crystal; space group; system; theory; largest spin moment on one atom [μB]
CrGeMn₂S₆; R3; ε_[0001] = +1.5%, uniaxial; HISS; 3.944